Calculated properties

[DFT-PBEsol] (001)-oriented rock-salt CaSe surface, 8.8 Å film: mean nearest-neighbour distance = 2.896 Å, slab thickness between the outermost nuclei = 5.950 Å, minimum atomic pair distance r_min = 2.857 Å